First-principles data

- CrAlS3 (space group Cmc2_1): r2SCAN+rVV10 exfoliation energy 18.7 meV Å⁻², exfoliation energy E_exf 39 meV/atom, ionization potential (IP) of the isolated layer 6.75 eV, single-layer electron affinity 5.07 eV